DFT results

Crystal, Space group, Method, Formation energy per atom [eV/atom]
Fe5Co4Si, Cmmm, DFT-r2SCAN, -0.3